## 1T-NiTe2, (10-10) slab, t_film = 16.6 Å
PBEsol results
surface energy: 0.64 J/m²

## beta-HgS (F-43m), (110) slab, t_film = 14.6 Å
PBE results
surface energy: 0.18 J/m²

## PdFe (R-3m), (11-20) slab, t_film = 4.0 Å
EAM (force field) results
surface energy: 1.85 J/m²

## GaNi2Sb (Pmn21), (100) slab, t_film = 3.7 Å
PBE results
remark: doubtful: it includes the strain energy of another functional's geometry
surface energy: 0.91 J/m²

## TaMoC2 (P-6m2), (11-20) surface, 5.9 Å film
SevenNet-l3i5 (machine-learned potential) results
surface energy: 2.83 J/m²

## rock-salt ScP, (001) slab, t_film = 5.3 Å
rSCAN results
remark: doubtful: it includes the strain energy of another functional's geometry
surface energy: 0.79 J/m²

## h-MgO, (10-10) slab, t_film = 15.1 Å
PBEsol results
surface energy: 1.15 J/m²
measured: MgO (Fm-3m): mean surface energy 1 J/m² (298 K, in vacuum or inert gas)

## CaC2 (I4/mmm), (001) slab, t_film = 6.3 Å
PBEsol results
surface energy: 0.71 J/m²

## GeC (R-3m), (11-20) slab, t_film = 6.5 Å
PET-OMat-S (machine-learned potential) results
surface energy: 1.46 J/m²

## Cd2SeTe (R3m), (11-20) slab, t_film = 8.9 Å
PET-OMat-S (machine-learned potential) results
surface energy: 0.19 J/m²

## Ga2NP (Pmn21), (100) surface, 7.0 Å film
r2SCAN results
remark: doubtful: it includes the strain energy of another functional's geometry
surface energy: 0.59 J/m²

## In2B (Pnnm), (001) slab, t_film = 9.5 Å
PBE results
surface energy: 0.70 J/m²

## ilmenite-type NbNaO3, (10-11) slab, t_film = 17.7 Å
MACE-MPA-0 (machine-learned potential) results
surface energy: 0.61 J/m²

## MgSn (Pmmn), (100) surface, 8.9 Å film
MACE-MPA-0 (machine-learned potential) results
surface energy: 0.53 J/m²

## Al4GaN5 (C2/m), (100) slab, t_film = 4.2 Å
SevenNet-0 (machine-learned potential) results
surface energy: 3.60 J/m²

## InAlSc4N6 (C2/m), (010) slab, t_film = 14.1 Å
PET-OMat-S (machine-learned potential) results
surface energy: 2.43 J/m²